First-principles data

Formula & Symmetry & Case & Theory & Remark & Result & experiment \\
\hline
Al1 Ga1 Na2 O4 & Pc & neutral Al antisite on the Ga site (Al_Ga), 32-atom supercell & PBEsol & - & calculated widest DOS gap near the Fermi level E_F 3.370 eV; calculated E_LUMO − E_HOMO 3.370 eV & - \\
Pb3SSeTe & Imm2 & (010) surface, 12.6 Å film & HSE06@PBE & - & CBM depth below vacuum 3.32 eV & - \\
C1 N2 Ti3 & P-3m1 & - & r2SCAN & - & mean density of states in a window of roughly ±0.4 eV centred on E_F 0.362 states/eV per atom & - \\
SnHf2Se6 & - & sheet & PBEsol & - & E_f -0.96 eV atom⁻¹ & - \\
Li2 O3 Ti1 & Immm & neutral Ti vacancy defect (Vac_Ti), 30-atom host supercell, chemical potentials taken from the elemental phases & PET-OMat-S (machine-learned potential) & - & E_f 14.07 eV & - \\
P1 Sn1 Sr1 & P4/nmm & neutral interstitial Sn (Sn_i), 24-atom supercell & PBE & - & mean density of states in a window of roughly ±0.4 eV centred on E_F 0.233 states/eV per atom & - \\
hcp Co & P63/mmc & (0001)-oriented surface, 13.9 Å thin film & PBEsol & - & net magnetic moment μ 1.61 μB/atom & - \\
Hf4 N3 & I4/mmm & (100)-oriented surface, 4.5 Å thin film & PBEsol & - & electron work function 2.70 eV & - \\
S2 Se1 Sn2 Te1 & P3m1 & -2% biaxial strain in the (0001) plane, indexed on the ordered cell & PBE+D3(BJ) & - & a 3.715 angstrom; c-axis length 12.37 angstrom & - \\
Al2 Cu1 Ni1 & P4/mmm & - & LDA & doubtful: it includes the strain energy of another functional's geometry & enthalpy of mixing ΔH_mix from the Pm-3m end members NiAl and CuAl -35.66 meV per atom & - \\
Al1 N5 Sc4 & C2/m & neutral N vacancy defect (Vac_N) (next to 2 Al and 4 Sc), 30-atom supercell & PBE & - & mean outward NN displacement Δr around the defect 0.080 angstrom; displacement d_max of the most displaced host atom 0.120 angstrom & - \\
AgCuS2 & P21/c & (010) surface, 4.8 Å film & PBE & - & surface energy 0.47 J m-2 & - \\
LaTeCl & Pnma & Br substituting for Te, 25% Br & r2SCAN & - & a 8.058 angstrom; length of lattice vector b 4.457 angstrom; c-axis length 9.437 angstrom; average bond length at the dopant site (13 nearest neighbors) 3.581 angstrom; lattice volume change on a per-atom basis -1.433 % & - \\
Ge1 Si1 & R3m & biaxially strained by +2.4% in the (0001) plane ({111} in cubic notation) & HSE06 & - & calculated widest DOS gap near the Fermi level E_F 0.676 eV; calculated E_LUMO − E_HOMO 0.676 eV & Si0.5Ge0.5 (alloy, amorphous): optical gap = 1.43 eV (film, hydrogenated a-Si,Ge:H, about 50 at.% Ge, magnetron sputtered, Tauc plot) \\
Zr2GeSi3 & C2 & - & PBE & - & mean density of states in a window of roughly ±0.4 eV centred on E_F 0.337 states/eV per atom & - \\
Mg2 O3 Zn1 & P2/m & Zn-site Al (Al_Zn), 1-in-8 replacement & PBEsol & - & substitution energy E_sub -1.61 eV & - \\
Mg3Cd2BeZn2S8 & Cmm2 & - & HSE06@PBE & - & calculated bandgap 3.43 eV & - \\
NaCl-type SnSe & - & neutral interstitial Sn (Sn_i), supercell of 32 atoms, under selenium-rich conditions & PBEsol & - & E_f 3.09 eV & - \\
Cd6 S3 Se1 Te2 & Cm & - & vdW-DF & - & V/N 31.9 Å^3/atom & - \\
Al1 Nb1 O4 & Pbcn & (010)-oriented surface, 11.3 Å thin film & PBE0 & - & calculated minimum direct band gap 5.107 eV & - \\
Ga2 In1 O6 Sc1 & R3 & neutral In vacancy defect (Vac_In), 40-atom supercell & PBEsol & - & calculated widest DOS gap near the Fermi level E_F 2.859 eV; calculated E_LUMO − E_HOMO 0.000 eV & - \\
NbSTe & R3m & - & PBE+D3(BJ) & - & mean density of states in a window of roughly ±0.2 eV centred on E_F 0.958 states/eV per atom; Fermi velocity averaged over the Fermi surface 2.226 10⁵ m/s & - \\
Cr1 Nb1 S4 & - & freestanding sheet & PBEsol & - & net magnetic moment μ 0.38 μB/atom & - \\
As1 Na3 S4 & P-421c & (001)-oriented surface, 10.8 Å thin film & HSE06@PBE & - & CBM depth below vacuum 3.80 eV & - \\